NbMoSeTe3 in #156; rVV10; bulk modulus: 39 GPa
TiLi2 in P6/mmm; MACE-MPA-0 (machine-learned potential); bulk modulus: 29 GPa
W2V2CN3 in Pm; PET-MAD-S 1.6 (machine-learned potential); bulk modulus: 280 GPa
ZnVF6 in #149; PBEsol; bulk modulus: 58 GPa
ZnNi2In in #194; PBEsol; bulk modulus: 140 GPa
ordered CsNa0.5Li0.5Te0.75Se0.25 in #42; PET-OMat-S (machine-learned potential); bulk modulus: 14 GPa
RbSrAs in P4/nmm; PET-OMat-S (machine-learned potential); bulk modulus: 17 GPa
NbPtIn in F-43m; PBEsol; bulk modulus: 167 GPa
Ca2CdWO6 in #146; CHGNet 0.3.0+D3(BJ) (machine-learned potential); bulk modulus: 97 GPa
ZrNbAl6 in #65; PBEsol; bulk modulus: 120 GPa
ordered Ba0.5Ca0.5F in #166; SevenNet-l3i5+D3(BJ) (machine-learned potential); bulk modulus: 34 GPa
Cd2HgS2Te in #156; Stillinger-Weber (force field); bulk modulus: 54 GPa
CuSc4C2S in #187; PBEsol; bulk modulus: 113 GPa
Ca2PdCuN2 in #47; PET-OMat-S (machine-learned potential); bulk modulus: 94 GPa
ordered Ba0.25Sr0.75HgIn in #6; PET-OMat-S (machine-learned potential); bulk modulus: 32 GPa
Ti6In2O in #225; PBEsol; bulk modulus: 139 GPa
ScCu4Ga in F-43m; HSE12s; bulk modulus: 110 GPa
ScAgPdIn in F-43m; PBEsol; bulk modulus: 118 GPa
SrPbS2 in #123; PET-OMat-S (machine-learned potential); bulk modulus: 49 GPa
VSeTe in #12; PBEsol; bulk modulus: 29 GPa
ordered HfZn0.5Cd0.5 in #123; PET-MAD-S 1.6 (machine-learned potential) (remark: doubtful: it relaxed to a cell whose proportions differ from the given one's by over 8%); bulk modulus: 102 GPa
IrNiGe2 in #26; PBEsol; bulk modulus: 173 GPa
ZrTiZnGa in #119; HSE06; bulk modulus: 114 GPa
CuNiSn in #129; PBEsol; bulk modulus: 126 GPa
LiCd2InTeSe3 in #8; PBEsol; bulk modulus: 38 GPa
Sr2K3TlO4 in Cm; rVV10; bulk modulus: 27 GPa
Ag2HgSiTe4 in #121; LDA; bulk modulus: 53 GPa
NaTlS in #156; HSE06; bulk modulus: 10 GPa
Cu5SnSi in P4/mmm; PBEsol; bulk modulus: 134 GPa
Pt4ZnGa3Ge4 in P-43m; MACE-MPA-0 (machine-learned potential); bulk modulus: 98 GPa
Ba4ZrSnO8 in #65; rigid-ion Morse (force field); bulk modulus: 105 GPa
In2Ga4PAs5 in Pmm2; PBEsol; bulk modulus: 66 GPa